| crystal | space group | case | functional | surface energy σ [J/m²] |
|---|---|---|---|---|
| monoclinic Pd2PtCo3O6 | C2/m, No. 12 | (100) surface plane, 14.7 Å thick film | PET-OMAD-S (machine-learned potential) | 1.87 |